Calculated properties

Compound & Case & Method & Remark & Isotropic component of the ¹⁷⁷Hf hyperfine tensor [MHz] & ¹⁷⁷Hf anisotropic hyperfine parameter b (A∥ = a + 2b) [MHz] \\
\hline
m-HfO$_2$ & (Ti$_{Hf}$ + N$_{i}$) complex, charge +2, spin 1/2, about C1 symmetry, nucleus: Hf with 7 O at 2.03 to 2.29 Å and 1 N at 2.93 Å, 2.93 Å from the atom with the most spin & DD-PBE0 on HSE06 geometries & the isotropic part lacks core polarization & 19.7 & 1.45 \\